{"formula": "gaseous ScMe", "case": "name: methylscandium", "xc": "CCSD(T)//ωB97X-D3(BJ)", "remark": "not checked against measurements; not a one-electron transition, so may not be a spectrum's first strong band", "vertical ionization energy [eV]": 6.46}
{"formula": "gaseous MnMe(CO)", "case": "name: carbonyl(methyl)manganese", "xc": "PBE0-D3(BJ)//ωB97X-D3(BJ)", "remark": "not checked against measurements; a structure keeps a stray imaginary mode", "vertical ionization energy [eV]": 7.16, "ionization energy (adiabatic) [eV]": 6.60, "vertical electron affinity EA_v [eV]": 0.57, "electron affinity (adiabatic) [eV]": 0.60}
{"formula": "gaseous Cu(OMe)", "case": "name: methoxocopper", "xc": "PBE0-D3(BJ)//ωB97X-D3(BJ)", "remark": "not checked against measurements", "vertical ionization energy [eV]": 8.37, "ionization energy (adiabatic) [eV]": 8.21, "vertical electron affinity EA_v [eV]": 1.04, "electron affinity (adiabatic) [eV]": 1.11, "anion VDE [eV]": 1.19}
{"formula": "gaseous W(iPr)Cl5", "case": "name: pentachloro(isopropyl)tungsten", "xc": "r2SCAN-D4//ωB97X-D3(BJ)", "remark": "not checked against measurements", "vertical ionization energy [eV]": 9.20, "AIE (cation rearranges) [eV]": 7.21, "vertical electron affinity EA_v [eV]": 3.07, "electron affinity (adiabatic) [eV]": 3.43, "anion VDE [eV]": 3.56}
{"formula": "gaseous Si(NEt2)", "case": "name: (diethylamido)silicon", "xc": "ωB97M-V//ωB97X-D3(BJ)", "remark": "not checked against measurements", "vertical ionization energy [eV]": 6.16, "ionization energy (adiabatic) [eV]": 5.89}
{"formula": "gaseous PdCp", "case": "name: (cyclopentadienyl)palladium", "xc": "ωB97M-V//ωB97X-D3(BJ)", "remark": "not checked against measurements; a structure keeps a stray imaginary mode", "vertical ionization energy [eV]": 7.00, "ionization energy (adiabatic) [eV]": 6.98, "vertical electron affinity EA_v [eV]": 0.89, "EA_ad (rearranged anion structure) [eV]": 1.21}
{"formula": "gaseous CrO2Me2", "case": "name: dimethyldioxochromium", "xc": "ωB97M-V//ωB97X-D3(BJ)", "remark": "not checked against measurements; the double hybrid and the other functionals disagree", "vertical ionization energy [eV]": 11.17}
{"formula": "gaseous BMe2(NMe3)", "case": "name: dimethyl(trimethylamine)boron", "xc": "r2SCAN-D4//ωB97X-D3(BJ)", "remark": "not checked against measurements", "vertical ionization energy [eV]": 5.25, "ionization energy (adiabatic) [eV]": 4.35}
{"formula": "gaseous SnMe(OH)2", "case": "name: dihydroxo(methyl)tin", "xc": "ωB97M-V//ωB97X-D3(BJ)", "remark": "not checked against measurements", "vertical ionization energy [eV]": 8.21, "ionization energy (adiabatic) [eV]": 7.21, "vertical electron affinity EA_v [eV]": 1.65, "electron affinity (adiabatic) [eV]": 2.28, "anion VDE [eV]": 2.76}
{"formula": "gaseous AlMe2(CF3)", "case": "name: dimethyl(trifluoromethyl)aluminium", "xc": "PBE0-D3(BJ)//ωB97X-D3(BJ)", "vertical ionization energy [eV]": 10.31, "ionization energy (adiabatic) [eV]": 9.19}
{"formula": "gaseous MoCl4I", "case": "name: tetrachloroiodomolybdenum", "xc": "r2SCAN-D4//ωB97X-D3(BJ)", "remark": "not checked against measurements", "vertical ionization energy [eV]": 8.61, "electron affinity (adiabatic) [eV]": 3.88}
{"formula": "gaseous GeClBr", "case": "name: bromochlorogermylene", "xc": "CCSD(T)//ωB97X-D3(BJ)", "vertical ionization energy [eV]": 10.20}
{"formula": "gaseous Zr(SiCl3)Cl3", "case": "name: trichloro(trichlorosilyl)zirconium", "xc": "r2SCAN-D4//ωB97X-D3(BJ)", "remark": "not checked against measurements", "vertical ionization energy [eV]": 9.39, "AIE (cation rearranges) [eV]": 8.66, "vertical electron affinity EA_v [eV]": 1.80, "electron affinity (adiabatic) [eV]": 2.34, "anion VDE [eV]": 2.71}
{"formula": "gaseous ScI", "case": "name: scandium monoiodide", "xc": "PBE0-D3(BJ)//ωB97X-D3(BJ)", "remark": "not checked against measurements; a ground state's spin is unsure", "vertical ionization energy [eV]": 6.46, "ionization energy (adiabatic) [eV]": 6.44, "electron affinity (adiabatic) [eV]": 1.19}
{"formula": "gaseous GaMe(Me-amd)", "case": "name: (N,N'-dimethylacetamidinato)(methyl)gallium", "xc": "ωB97M-V//ωB97X-D3(BJ)", "remark": "not checked against measurements", "vertical ionization energy [eV]": 6.33, "ionization energy (adiabatic) [eV]": 5.09, "vertical electron affinity EA_v [eV]": 0.21, "electron affinity (adiabatic) [eV]": 0.84, "anion VDE [eV]": 1.29}
{"formula": "gaseous Ru(EtCp)2", "case": "name: bis(ethylcyclopentadienyl)ruthenium", "xc": "PBE0-D3(BJ)//ωB97X-D3(BJ)", "remark": "an electronic state is unsure", "vertical ionization energy [eV]": 6.96}
{"formula": "gaseous GeMe3(NC4H8)", "case": "name: trimethyl(pyrrolidino)germane", "xc": "PBE0-D3(BJ)//ωB97X-D3(BJ)", "remark": "not checked against measurements", "vertical ionization energy [eV]": 7.58, "ionization energy (adiabatic) [eV]": 6.80}
{"formula": "gaseous Si(SiH3)Cl3", "case": "name: trichloro(silyl)silane", "xc": "CCSD(T)//ωB97X-D3(BJ)", "vertical ionization energy [eV]": 10.72, "ionization energy (adiabatic) [eV]": 9.77}
{"formula": "gaseous WI3", "case": "name: tungsten triiodide", "xc": "CCSD(T)//ωB97X-D3(BJ)", "remark": "not checked against measurements", "vertical ionization energy [eV]": 7.55, "electron affinity (adiabatic) [eV]": 2.37}
{"formula": "gaseous GeMeBr", "case": "name: bromo(methyl)germanium", "xc": "r2SCAN-D4//ωB97X-D3(BJ)", "remark": "not checked against measurements", "vertical ionization energy [eV]": 8.80, "ionization energy (adiabatic) [eV]": 8.50, "vertical electron affinity EA_v [eV]": 1.05, "electron affinity (adiabatic) [eV]": 1.23, "anion VDE [eV]": 1.36}
{"formula": "gaseous InMe3", "case": "name: trimethylindium (TMIn)", "xc": "B2GP-PLYP-D3(BJ)//ωB97X-D3(BJ)", "remark": "not checked against measurements", "vertical ionization energy [eV]": 8.97, "ionization energy (adiabatic) [eV]": 7.95, "electron affinity (adiabatic) [eV]": 0.20, "anion VDE [eV]": 0.92}
{"formula": "gaseous SnClI", "case": "name: chloroiodotin", "xc": "CCSD(T)//ωB97X-D3(BJ)", "remark": "not checked against measurements", "vertical ionization energy [eV]": 9.39, "ionization energy (adiabatic) [eV]": 9.23, "electron affinity (adiabatic) [eV]": 1.76}
{"formula": "gaseous NbFCl3", "case": "name: trichlorofluoroniobium", "xc": "PBE0-D3(BJ)//ωB97X-D3(BJ)", "remark": "not checked against measurements", "vertical ionization energy [eV]": 8.21, "ionization energy (adiabatic) [eV]": 7.88, "vertical electron affinity EA_v [eV]": 1.82, "electron affinity (adiabatic) [eV]": 2.28, "anion VDE [eV]": 2.75}
{"formula": "gaseous ZnEtPh", "case": "name: ethyl(phenyl)zinc", "xc": "B2GP-PLYP-D3(BJ)//ωB97X-D3(BJ)", "remark": "not checked against measurements", "vertical ionization energy [eV]": 8.92, "ionization energy (adiabatic) [eV]": 8.33}